When BaSrTi2O6 (Pm) (ε = +3% along [100], all other strain components zero) is calculated with DFT-PBE, the strain energy per atom is 3.052 meV per atom and the σ_uniaxial (tensile > 0) is 2.668 GPa.
When CdZnTe2 (P3m1) (ε_biax = +2% in the (0001) plane, all other strains zero) is calculated with PET-MAD-S 1.6 (machine-learned potential), the strain energy per atom is 6.992 meV per atom and the ⟨σ∥⟩ (tension positive) is 1.705 GPa.
When a freestanding sheet of Sb2SeTe2 (+0.5% equibiaxial in-plane strain) is calculated with revPBE, the strain energy per atom is 0.145 meV per atom and the mean in-plane stress (σxx + σyy)/2 (negative in compression) is 0.364 N/m.
When Si5GeN8 (Pm) (biaxially strained by +4.5% in the (001) plane) is calculated with MACE-MPA-0 (machine-learned potential), the strain energy per atom is 53.22 meV per atom and the ⟨σ∥⟩ (tension positive) is 16.13 GPa.
We ran PET-OMat-S (machine-learned potential) on HfTiN2 (P4/mmm) (biaxially strained by +3% in the (001) plane) and found that its strain energy per atom is 32.33 meV per atom and its ⟨σ∥⟩ (tension positive) is 14.92 GPa.
When Tl3AsSe2S (Cm) (ε_biax = +2.25% in the (001) plane, all other strains zero) is calculated with PET-OMat-S (machine-learned potential), the strain energy per atom is 1.717 meV per atom and the ⟨σ∥⟩ (tension positive) is 0.356 GPa.
When a freestanding sheet of MoSSe (uniaxially strained by +3.6% along a shortest lattice vector) is calculated with PBE+rVV10L, the strain energy per atom is 12.48 meV per atom and the uniaxial stress (tension positive) is 3.603 N/m.
We ran DFT (LDA) on CdZnO2 (P-4m2) (-0.75% uniaxial strain along [100]) and found that its strain energy per atom is 0.152 meV per atom and its σ_uniaxial (tensile > 0) is -0.620 GPa.
When Cd2HgZnS4 (P3m1) (-2% uniaxial deformation along [11-20]) is calculated with SevenNet-l3i5 (machine-learned potential), the strain energy per atom is 1.357 meV per atom and the σ_uniaxial (tensile > 0) is -0.875 GPa.
When WMo2ReS8 (Pmm2) (+0.75% uniaxial strain along [001]) is calculated with PBE+D3(BJ), the strain energy per atom is 0.540 meV per atom and the σ_uniaxial (tensile > 0) is 1.371 GPa.
We ran PET-OMat-S (machine-learned potential) on a freestanding sheet of Sb3InSe2Te4 (uniaxially strained in-plane by +1.5%, normal to a shortest lattice vector, remaining dimensions unchanged) and found that its strain energy per atom is 1.274 meV per atom and its uniaxial stress (tension positive) is 0.835 N/m.
We ran DFT-PBEsol on ZnSiN2 (R-3m) (biaxially strained by -3% in the (0001) plane) and found that its strain energy per atom is 32.91 meV per atom and its ⟨σ∥⟩ (tension positive) is -21.88 GPa.
We ran DFT-r2SCAN on Al2NP (P3m1) (-4.5% biaxial strain in the (0001) plane, other dimensions held) and found that its strain energy per atom is 60.35 meV per atom and its ⟨σ∥⟩ (tension positive) is -15.70 GPa.
When Ti2CS2 (I4/mmm) (ε_biax = +1% in the (001) plane, all other strains zero) is calculated with PBE+D3(BJ), the strain energy per atom is 3.784 meV per atom and the ⟨σ∥⟩ (tension positive) is 3.648 GPa.
When Li8HfO6 (R-3) (biaxially strained by +3% in the (0001) plane) is calculated with MACE-MPA-0+D3(BJ) (machine-learned potential), the strain energy per atom is 10.43 meV per atom and the ⟨σ∥⟩ (tension positive) is 6.095 GPa.
We ran MACE-MPA-0 (machine-learned potential) on Na3As-type Rb3As (P63/mmc) (biaxially strained by +1% in the (0001) plane) and found that its strain energy per atom is 0.725 meV per atom and its ⟨σ∥⟩ (tension positive) is 0.264 GPa.
When a freestanding sheet of InGaSe2 (+2.4% equibiaxial in-plane strain) is calculated with DFT-PBE, the strain energy per atom is 8.252 meV per atom and the mean in-plane stress (σxx + σyy)/2 (negative in compression) is 1.554 N/m.
When zinc-blende AlAs (F-43m) (ε_biax = -3% in the (001) plane, all other strains zero) is calculated with DFT-r2SCAN, the strain energy per atom is 23.98 meV per atom and the ⟨σ∥⟩ (tension positive) is -5.907 GPa.
When NbW2MoS8 (Imm2) (-4.5% uniaxial strain along [001], other dimensions held) is calculated with PBE+D3(BJ), the strain energy per atom is 28.18 meV per atom and the σ_uniaxial (tensile > 0) is -11.76 GPa.
We ran DFT-PBEsol on CaF2 (Fm-3m) (-1.2% biaxial strain in the (001) plane) and found that its strain energy per atom is 2.376 meV per atom and its ⟨σ∥⟩ (tension positive) is -2.347 GPa.
We ran DFT-PBE on Hf3Sn3N8 (R-3m) (+1% biaxial strain in the (11-20) plane) and found that its strain energy per atom is 3.050 meV per atom and its ⟨σ∥⟩ (tension positive) is 3.517 GPa.
We ran MACE-MPA-0 (machine-learned potential) on PtAgCuAl (Pmmm) (+0.5% uniaxial strain along [010]) and found that its strain energy per atom is 0.095 meV per atom and its σ_uniaxial (tensile > 0) is 0.407 GPa.
We ran PET-OMAD-S (machine-learned potential) on V2AlC MAX phase (ε_biax = +2% in the (0001) plane, all other strains zero) and found that its strain energy per atom is 11.01 meV per atom and its ⟨σ∥⟩ (tension positive) is 7.252 GPa.
When GaAlAsSb (R3m) (+2% biaxial strain in the (0001) plane) is calculated with PBE+D3(BJ), the strain energy per atom is 8.390 meV per atom and the ⟨σ∥⟩ (tension positive) is 2.558 GPa.